First-principles data

With DFT (r2SCAN), we obtain for a Zn atom (bonded to 4 O; 3.87 Å from the defect) at interstitial H (charge -1; as a hydroxyl; nearest metals Zn at 2.4 Å, Zn at 2.4 Å, Zn at 2.4 Å, Zn at 2.6 Å and Zn at 2.7 Å) in amorphous InZnO_x (In/Zn = 1/5) (remark: not checked against measurements; a learned potential made the glass; metals trap two of the electrons, and in HSE06 such forms are almost never as stable as charge +1; includes a lasting rearrangement of the glass; without the cell's charged background, about 0.2 eV higher per unit of positive charge; with the core hole its sign may differ) an initial-state chemical shift of the Zn 1s binding energy from its mean in the defect-free film of -0.18 eV and an initial-state chemical shift of the Zn 1s XPS binding energy from the same atom's defect-free value of 0.00 eV.
Calculations on a Zn atom (bonded to 4 O; 3.57 Å from the defect) at an O vacancy (charge 0; the missing O was bonded to 1 Ga and 3 Zn; nearest metals Zn at 1.2 Å, Ga at 1.9 Å, Zn at 2.3 Å, Zn at 2.6 Å and Zn at 3.6 Å) in a-In–Ga–Zn–O with cation ratio In:Ga:Zn = 2:1:2 with DFT (r2SCAN) (remark: not checked against measurements; a learned potential made the glass; with the core hole its sign may differ) yield an initial-state chemical shift of the Zn 1s binding energy from its mean in the defect-free film of -0.20 eV and an initial-state chemical shift of the Zn 1s XPS binding energy from the same atom's defect-free value of -0.05 eV.
With DFT (r2SCAN), we obtain for a Zn atom (bonded to 4 O; 3.41 Å from the defect) at an O vacancy holding one H (charge -1; as H on metal; the missing O was bonded to 2 Ga and 2 Zn; nearest metals Zn at 1.3 Å, Ga at 1.9 Å, Ga at 2.4 Å, Zn at 2.5 Å and Zn at 2.9 Å) in a-In–Ga–Zn–O with cation ratio In:Ga:Zn = 1:1:4 (remark: not checked against measurements; a learned potential made the glass; metals trap two of the electrons, and in HSE06 such forms are almost never as stable as charge +1; without the cell's charged background, about 0.2 eV higher per unit of positive charge; with the core hole its sign may differ) an initial-state chemical shift of the Zn 1s binding energy from its mean in the defect-free film of 0.31 eV and an initial-state chemical shift of the Zn 1s XPS binding energy from the same atom's defect-free value of 0.18 eV.
With DFT (r2SCAN), we obtain for a Zn atom (bonded to 4 O; 2.76 Å from the defect) at an O vacancy (charge 0; the missing O was bonded to 3 Ga; nearest metals Ga at 2.2 Å, Ga at 2.3 Å, Ga at 2.3 Å, Zn at 2.8 Å and Ga at 3.1 Å) in a-In–Ga–Zn–O with cation ratio In:Ga:Zn = 1:4:1 (remark: not checked against measurements; a learned potential made the glass; includes a lasting rearrangement of the glass; with the core hole its sign may differ) an initial-state chemical shift of the Zn 1s binding energy from its mean in the defect-free film of 0.01 eV and an initial-state chemical shift of the Zn 1s XPS binding energy from the same atom's defect-free value of 0.23 eV.
Calculations on a Zn atom (bonded to 4 O; 3.26 Å from the defect) at an O vacancy holding two H (charge 0; as two H on metals; the missing O was bonded to 3 In and 1 Zn; nearest metals Zn at 1.9 Å, In at 2.1 Å, In at 2.2 Å, In at 2.8 Å and In at 3.0 Å) in amorphous InZnO_x (In/Zn = 1/1) with DFT (r2SCAN) (remark: not checked against measurements; a learned potential made the glass; with the core hole its sign may differ) yield an initial-state chemical shift of the Zn 1s binding energy from its mean in the defect-free film of 0.10 eV and an initial-state chemical shift of the Zn 1s XPS binding energy from the same atom's defect-free value of -0.14 eV.
With DFT (r2SCAN), we obtain for a Zn atom (bonded to 5 O; 3.66 Å from the defect) at an O vacancy holding one H (charge +1; as H on metal; the missing O was bonded to 2 In and 2 Zn; nearest metals In at 1.8 Å, In at 2.1 Å, Zn at 2.4 Å, Zn at 2.7 Å and Zn at 2.9 Å) in a-In–Ga–Zn–O with cation ratio In:Ga:Zn = 5:1:6 (remark: not checked against measurements; a learned potential made the glass; includes a lasting rearrangement of the glass; without the cell's charged background, about 0.2 eV higher per unit of positive charge; with the core hole its sign may differ) an initial-state chemical shift of the Zn 1s binding energy from its mean in the defect-free film of -0.66 eV and an initial-state chemical shift of the Zn 1s XPS binding energy from the same atom's defect-free value of 0.02 eV.
With DFT (r2SCAN), we obtain for a Zn atom (neighbours O at 1.92, 1.95, 1.98 and 2.04 Å; nearest metal Ga at 2.90 Å) in amorphous Ga-Zn oxide (Ga:Zn = 5:1) (defect-free, quenched sample 7) (remark: not checked against measurements; a learned potential made the glass) an initial-state chemical shift of the Zn 1s binding energy from its mean in the defect-free film of 0.20 eV.
Calculations on a Zn atom (bonded to 4 O; 2.58 Å from the defect) at interstitial H (charge +1; as a hydroxyl; nearest metals Zn at 2.4 Å, Zn at 2.5 Å, Zn at 2.6 Å, Zn at 2.6 Å and Ga at 2.8 Å) in amorphous GaZnO_x (Ga/Zn = 1/5) with DFT (r2SCAN) (remark: not checked against measurements; a learned potential made the glass; without the cell's charged background, about 0.2 eV higher per unit of positive charge; with the core hole its sign may differ) yield an initial-state chemical shift of the Zn 1s binding energy from its mean in the defect-free film of -0.07 eV and an initial-state chemical shift of the Zn 1s XPS binding energy from the same atom's defect-free value of 0.46 eV.